Formula, Symmetry, Case, Method, Magnetic moment per atom [μB/atom]
Fe4Li3NaO8, "P-1, no. 2", -, r²SCAN, 0.00
FeSiO3, C2/c, spins ferromagnetic, revTPSS, 0.80
Fe6HfGe6, "P6/mmm, no. 191", FM state, PBEsol, 0.60
VMnO4, "Cmmm, no. 65", under biaxial strain of -1% in the (001) plane, PBE, 0.62
Mn9ZrO15, "Cm, no. 8", -, r²SCAN, 1.48
NiAs2O6, "P-31m, no. 162", -, RPBE, 0.22
BiMnNa, "P4/nmm, no. 129", -, LDA, 0.00
TiHfBaEuO6, "F-43m, no. 216", lattice parameters set to EuSrHfTiO6 values, LAK, 0.70